At the a learned potential, harmonic, on a structure that the potential relaxed and DFT didn't level, monoclinic Ca₈Si₁₇O₃₆F₁₂ [#3] shows a wavenumber of the lowest-lying q = 0 optical phonon computed with an ML potential (negative for an unstable mode) of 33 cm-1, a highest Γ-point phonon frequency without LO-TO splitting (machine-learning potential) of 1249 cm-1, a lowest cell-doubling zone-boundary phonon frequency (MLIP, imaginary modes shown as negative) of 17 cm-1, a most negative phonon frequency (MLIP, 0 if no imaginary modes) of 0 cm-1, a MLIP maximum phonon frequency of 1262 cm-1 and a first moment of the normalised phonon DOS from a machine-learned potential of 483 cm-1.
According to PET-MAD, harmonic (on a structure that the potential relaxed and DFT didn't), La4InAl3 [Amm2] has a wavenumber of the lowest-lying q = 0 optical phonon computed with an ML potential (negative for an unstable mode) of 63 cm-1, a highest Γ-point phonon frequency without LO-TO splitting (machine-learning potential) of 286 cm-1, a lowest cell-doubling zone-boundary phonon frequency (MLIP, imaginary modes shown as negative) of 49 cm-1, a most negative phonon frequency (MLIP, 0 if no imaginary modes) of 0 cm-1, a MLIP maximum phonon frequency of 287 cm-1 and a first moment of the normalised phonon DOS from a machine-learned potential of 130 cm-1.
According to a learned potential, harmonic, on a structure that the potential relaxed and DFT didn't, hexagonal Rh₄CaSi₆ [#187] has a wavenumber of the lowest-lying q = 0 optical phonon computed with an ML potential (negative for an unstable mode) of 115 cm-1, a highest Γ-point phonon frequency without LO-TO splitting (machine-learning potential) of 382 cm-1, a lowest cell-doubling zone-boundary phonon frequency (MLIP, imaginary modes shown as negative) of -103 cm-1, a most negative phonon frequency (MLIP, 0 if no imaginary modes) of -103 cm-1 and a MLIP maximum phonon frequency of 398 cm-1.
According to a learned potential, harmonic, on a structure that the potential relaxed and DFT didn't, Pr4Sc3Rh5O18 [P21/c] has a wavenumber of the lowest-lying q = 0 optical phonon computed with an ML potential (negative for an unstable mode) of 38 cm-1, a highest Γ-point phonon frequency without LO-TO splitting (machine-learning potential) of 736 cm-1, a lowest cell-doubling zone-boundary phonon frequency (MLIP, imaginary modes shown as negative) of 18 cm-1, a most negative phonon frequency (MLIP, 0 if no imaginary modes) of 0 cm-1, a MLIP maximum phonon frequency of 745 cm-1 and a first moment of the normalised phonon DOS from a machine-learned potential of 354 cm-1.
At the PET-OMAD, harmonic (on a structure that the potential relaxed and DFT didn't) level, orthorhombic CuNa₂Sb [#63] (element: Cu) shows a wavenumber of the lowest-lying q = 0 optical phonon computed with an ML potential (negative for an unstable mode) of 69 cm-1, a highest Γ-point phonon frequency without LO-TO splitting (machine-learning potential) of 252 cm-1, a lowest cell-doubling zone-boundary phonon frequency (MLIP, imaginary modes shown as negative) of 37 cm-1, a most negative phonon frequency (MLIP, 0 if no imaginary modes) of 0 cm-1, a MLIP maximum phonon frequency of 254 cm-1 and a first moment of the normalised phonon DOS from a machine-learned potential of 122 cm-1.
According to a learned potential, harmonic, on a structure that the potential relaxed and DFT didn't, cubic OsGdH₃ [#221] (element: H) has a wavenumber of the lowest-lying q = 0 optical phonon computed with an ML potential (negative for an unstable mode) of 98 cm-1, a highest Γ-point phonon frequency without LO-TO splitting (machine-learning potential) of 1257 cm-1, a lowest cell-doubling zone-boundary phonon frequency (MLIP, imaginary modes shown as negative) of -27 cm-1, a most negative phonon frequency (MLIP, 0 if no imaginary modes) of -27 cm-1 and a MLIP maximum phonon frequency of 1505 cm-1.
At the a learned potential, harmonic, on a structure that the potential relaxed and DFT didn't level, monoclinic Mo₂Nb₂O₁₁ [#12] shows a wavenumber of the lowest-lying q = 0 optical phonon computed with an ML potential (negative for an unstable mode) of 47 cm-1, a highest Γ-point phonon frequency without LO-TO splitting (machine-learning potential) of 1022 cm-1, a lowest cell-doubling zone-boundary phonon frequency (MLIP, imaginary modes shown as negative) of 29 cm-1, a most negative phonon frequency (MLIP, 0 if no imaginary modes) of 0 cm-1, a MLIP maximum phonon frequency of 1033 cm-1 and a first moment of the normalised phonon DOS from a machine-learned potential of 405 cm-1.
At the a learned potential, harmonic, on a structure that the potential relaxed and DFT didn't level, tetragonal HfH₂Br₂ [#115] (element: H) shows a wavenumber of the lowest-lying q = 0 optical phonon computed with an ML potential (negative for an unstable mode) of 60 cm-1, a highest Γ-point phonon frequency without LO-TO splitting (machine-learning potential) of 1675 cm-1, a lowest cell-doubling zone-boundary phonon frequency (MLIP, imaginary modes shown as negative) of 14 cm-1, a most negative phonon frequency (MLIP, 0 if no imaginary modes) of 0 cm-1, a MLIP maximum phonon frequency of 1851 cm-1 and a first moment of the normalised phonon DOS from a machine-learned potential of 520 cm-1.